DD-r²SCAN run on quartz (silicon dioxide) (P3₂21, trigonal), N_O-B_Si, in its lowest form at each charge (remark: the spin is unsure; not checked against measurements) finished: relaxation volume of the defect with charge 0 = -6.8 Å^3
ωB97X-D3(BJ) run on reactant complex of the gas-phase protolysis Rh(MeCp)(chd) + HCOOH → Rh(HCOO)(chd) + MeCpH, singlet; MeCpH: 1-methylcyclopentadiene, chd: 1,3-cyclohexadiene finished: relative entropy at 298 K and 1 bar (vs. separated reactants) = -155.4 J/(mol K), Σq_Hirshfeld (atoms of reactant 1) = 0.06 e